Calculations on the reaction MoF6 → MoF4* + F* + F* at a full inhibitor layer of (dimethylamino)trimethylsilane (bound by SiMe3(NMe2) → SiC5H14N* + ½ H2; 2.0 per nm²), less one molecule per cell, on bare Mo(110) (1.54 nm² cell) with optB88-vdW//r²SCAN+rVV10 (remark: not checked against measurements; from a constrained structure, not a true saddle) yield a transition-state energy (relative to the separated reactants) of -4.37 eV.
With optB88-vdW//r²SCAN+rVV10, we obtain for the reaction O-H* + Hf(NMe2)4 → O-Hf(NMe2)3* + HNMe2 (Hf(NMe2)4 = tetrakis(dimethylamido)hafnium) at a full inhibitor layer of pinacolborane (bound by HBpin + H* → BC6H12O2* + H2; 3.3 per nm²), less one molecule per cell, on amorphous HfO2 with 6.7 OH per nm² (1.19 nm² cell) (remark: not checked against measurements; a surface atom is drawn up, over an unknown barrier; one patch of a glass that a learned potential made) a reaction energy (from the separated reactants to the adsorbed products) of 0.84 eV.
With transition-state theory on optB88-vdW//r²SCAN+rVV10, we obtain for tricarbonyl(trimethylenemethane)ruthenium adsorbed on a full inhibitor layer of butanoic acid (bound by nPrCOOH → C4H7O2* + ½ H2; 6.1 per nm²) on bare Cu(111) (1.48 nm² cell) (remark: not checked against measurements; with estimated vibrations) a log10 of the rate constant of molecular desorption in s⁻¹ (150 °C) of 12.5.
Calculations on the reaction MoO2Cl2 → MoO2Cl2* (between the inhibitors) at a full inhibitor layer of butylsilane (bound by SiH3(nBu) → SiC4H11* + ½ H2; 5.6 per nm²) on clean TiN(100) (A = 1.78 nm² per cell) with rev-vdW-DF2//r²SCAN+rVV10 (remark: not checked against measurements; the reference layer relaxed to a lower form) yield a reaction energy (from the separated reactants to the adsorbed products) of -3.30 eV.
Calculations on the reaction Ru(cymene)(chd·H)* + H2 → RuH(cymene)* + chd·H2 on amorphous SiO2 at an OH density of 4.1 per nm² on which Ru(cymene)(chd) has bound as O-Ru(cymene)(chd·H)* by taking H from a surface O-H* (A = 1.45 nm² per cell) with r²SCAN+rVV10 (remark: a structure isn't fully relaxed; one patch of a glass that a learned potential made; the precursor's own reaction is doubtful; the slab has a lower form) yield a length of the new Ru-H bond in the product of 1.57 Å.
With r²SCAN+rVV10, we obtain for MoCl5 adsorbed on H-terminated Si(110) (one H per top-layer Si atom) (A = 1.25 nm² per cell) a shortest distance from the molecule's Mo to the surface's H of 2.92 Å and an elongation of the molecule's most stretched Mo-Cl bond on adsorption of 4 %.
Calculations on the reaction Si-H* + Hf(NEtMe)4 → Si-Hf(NEtMe)3* + HNEtMe (Hf(NEtMe)4 = tetrakis(ethylmethylamido)hafnium) on H/Si0.5Ge0.5(100)-(2×1) (two H per dimer, one on each atom) (A = 1.22 nm² per cell) with rev-vdW-DF2//r²SCAN+rVV10 (remark: not checked against measurements; one random arrangement of the alloy) yield a reaction energy (from the separated reactants to the adsorbed products) of -0.48 eV, a reaction energy (from the separated reactants to the separated products) of -0.14 eV, a reaction energy (from the separated reactants to the separated products, with the surface annealed) of -0.26 eV and a desorption energy of the gaseous product of 0.34 eV.
With r²SCAN+rVV10, we obtain for aniline adsorbed on bare CoSi2(111), ending in a Si-Co-Si trilayer (1.10 nm² cell) a shortest distance from the molecule's N to the surface's Si of 1.99 Å, an elongation of the molecule's most stretched N-C bond on adsorption of 5 % and a net Bader charge of the adsorbed molecule of 0.00 e.
With transition-state theory on HSE06-D3(BJ)//r²SCAN+rVV10, we obtain for the reaction Hf(NMe2)4 → Hf(NMe2)3* + NMe2* (Hf(NMe2)4 = tetrakis(dimethylamido)hafnium) at a full inhibitor layer of 3-hexyne (bound by hexyne + H* → C6H11*; 2.7 per nm²), less one molecule per cell, on a-MoO3 surface (4.1 OH nm⁻²) representing the native oxide of molybdenum (in-plane cell area 1.46 nm², pressure of the gas 10 Pa) (remark: not checked against measurements; a surface atom is drawn up, over an unknown barrier; from a constrained structure, not a true saddle; one patch of a glass that a learned potential made; with estimated vibrations) a log10 of the rate constant of the reaction from the adsorbed state in s⁻¹ (250 °C) of 6.9.
Calculations on the reaction Hf(NMe2)4 → C8H23HfN4* + H* (by C-H scission; Hf(NMe2)4 = tetrakis(dimethylamido)hafnium) at a full inhibitor layer of phenol (bound by phenol → C6H5O* + ½ H2; 2.7 per nm²), less one molecule per cell, on clean W(110) (A = 1.48 nm² per cell) with r²SCAN+rVV10 (remark: not checked against measurements; an unconfirmed saddle) yield a transition-state energy (relative to the separated reactants) of -0.46 eV and a shift of the transition-state energy by the inhibitor (inhibited less uninhibited surface, each at its best site) of 3.16 eV.
With transition-state theory on HSE06-D3(BJ)//r²SCAN+rVV10, we obtain for the reaction HfCl4 → HfCl3* + Cl* at a full inhibitor layer of (dimethylamino)trimethylsilane (bound by SiMe3(NMe2) + H* → SiC3H9* + C2H7N; 2.8 per nm²) on wurtzite CoO(0001) with 5.7 bridging OH per nm² (a model of cobalt's native oxide) (1.40 nm² cell, gas at 10 Pa) (remark: not checked against measurements; with estimated vibrations) a log10 of the rate constant of the reaction from the adsorbed state in s⁻¹ (250 °C) of -1.5.
Calculations on the initial uptake of tricarbonyl(trimethylenemethane)ruthenium with no inhibitor on bare Ru(0001) versus amorphous HfO2 with 6.7 F per nm² (precursor at 10 Pa) with transition-state theory on rev-vdW-DF2//r²SCAN+rVV10 (no better than guessing on published processes) (remark: this method missed its lab check on sticking probabilities; first steps on ideal surfaces, not a film's selectivity; one patch of a glass that a learned potential made; the slab has a lower form; this approach missed its lab check on selectivity; uptake on Ru(0001) may be too high) yield a log10 of the uptake rate on Ru(0001) over that on fluorinated HfO2 (150 °C) of 16.7, a log10 of the uptake rate on Ru(0001) over that on fluorinated HfO2 (250 °C) of 14.5 and a log10 of the uptake rate on Ru(0001) over that on fluorinated HfO2 (350 °C) of 12.9.
Calculations on the reaction O-H* + InMe3 → O-InMe2* + CH4 (InMe3 = trimethylindium) at a full inhibitor layer of aniline (bound by aniline + OH* → C6H6N* + H2O; 4.5 per nm²), less one molecule per cell, on amorphous Al2O3 with 7.2 OH per nm² (1.11 nm² cell, gas at 10 Pa) with transition-state theory on r²SCAN+rVV10 (remark: not checked against measurements; one patch of a glass that a learned potential made; the slab has a lower form; with estimated vibrations) yield a Arrhenius activation energy of the reaction from the adsorbed state (250 °C) of 1.34 eV, a log10 of the prefactor of the reaction from the adsorbed state in s⁻¹ (250 °C) of 13.2, a log10 of the rate constant of the reaction from the adsorbed state in s⁻¹ (250 °C) of 0.2, a log10 of the reverse rate constant in s⁻¹ (250 °C) of -3.9 and a log10 of the reaction probability per collision (250 °C) of -9.1.
With transition-state theory on ωB97M-V//r²SCAN+rVV10, we obtain for the reaction O-H* + Ru(dmbd)(CO)3 → O-Ru(CO)3(dmbd·H)* (Ru(dmbd)(CO)3 = tricarbonyl(2,3-dimethylbutadiene)ruthenium) on (0001) face of 4H-SiC with a single OH on every outermost silicon (in-plane cell area 0.98 nm², pressure of the gas 10 Pa) (remark: r2SCAN+rVV10 missed its lab check on sticking probabilities; on the hexagonally stacked one of this polytype's two terraces; the product can fall back, so it assumes a further step that takes 1 s; with estimated vibrations) a log10 of the net rate per site in s⁻¹, ignoring competing reactions (150 °C) of -25.0, a log10 of the net rate per site in s⁻¹, ignoring competing reactions (250 °C) of -23.3, a log10 of the net rate per site in s⁻¹, ignoring competing reactions (350 °C) of -22.2 and a log10 of the net rate per site in s⁻¹, ignoring competing reactions (450 °C) of -21.3.
With r²SCAN+rVV10, we obtain for bis(ethylcyclopentadienyl)ruthenium adsorbed on a full inhibitor layer of (dimethylamino)trimethylsilane (bound by SiMe3(NMe2) + H* → SiC3H9* + C2H7N; 2.3 per nm²), less one molecule per cell, on hydroxylated rutile SnO2 (110) slab with 4.7 terminal OH/nm² and 4.7 bridging OH/nm² (A = 1.29 nm² per cell) (remark: not checked against measurements; sensitive to the slab's thickness) a molecular adsorption energy (negative if bound) of -0.99 eV.
With transition-state theory on r²SCAN+rVV10, we obtain for the reaction Mo(PhEt)2 → C16H19Mo* + H* (by C-H scission; Mo(PhEt)2 = bis(ethylbenzene)molybdenum) on clean C54-TiSi2(001) (in-plane cell area 1.57 nm², pressure of the gas 10 Pa) (remark: this method missed its lab check on sticking probabilities; a higher saddle may lie on the way; crowded by its periodic images; the slab has a lower form) a log10 of the reverse rate constant in s⁻¹ (250 °C) of 7.4.